Computed values

| Formula | Space group | Case | Functional | Calculated E<sub>gap</sub> [eV] |
|---|---|---|---|---|
| trigonal Pb<sub>4</sub>Cd<sub>4</sub>S<sub>7</sub>Se | P3m1, no. 156 | - | DFT-HSE06 | 1.60 |
| rhombohedral Fe<sub>3</sub>SnGe | R-3m, no. 166 | 120° spin structure | AM05 | 0.00 |